Formula & Symmetry & Method & ρλ figure of merit along the worst transport axis [×10⁻¹⁶ Ω m²] \\
\hline
LaZnAl₃ & I4mm & r2SCAN & 29.8 \\
TaRu2P & Pnma & r2SCAN & 37.9 \\
Cu5Ge2S7 & Cc & r2SCAN & 51.9 \\
YIr₂ & P6₃/mmc & r2SCAN & 72.5 \\
LaNiAgSi₂ & P4/nmm & r2SCAN & 39.9 \\
Mn₄Se₃S₂ & C2/m & r2SCAN & 61.9 \\
Hf₂Rh₅GaB₂ & P4/mbm & r2SCAN & 45.7 \\
Ag₂ZnAl & Cm & r2SCAN & 11.7 \\